Simulation summary

- Sb3Se4 (C2/m, monoclinic): DFT-LDA calculated band gap 0.00 eV
- HgP2 (P63/mmc): DFT (PBEsol) (remark: without LO-TO splitting) highest zone-center phonon frequency 532 cm⁻¹